Simulation summary

| compound | symmetry | case | functional | minimum optical phonon frequency ω_min at the Γ point (imaginary modes negative) [1/cm] | average electronic part of the relative permittivity | directionally averaged long-wavelength refractive index |
|---|---|---|---|---|---|---|
| ordered Mo₀.₇₅W₀.₂₅O₃ | P1, No. 1 | biaxial ε∥ = -1.5%, (001) plane | r2SCAN meta-GGA | 75.44 | 5.554 | 2.357 |